{"formula": "NaLi3Sn2O6", "sg": "P1", "xc": "DFT-PBEsol", "Debye temperature from elastic constants [K]": 380.1}
{"formula": "Mg2Ge2PBiAs2", "sg": "C2", "xc": "vdW-DF-cx", "average volume per atom [A^3/atom]": 26.7}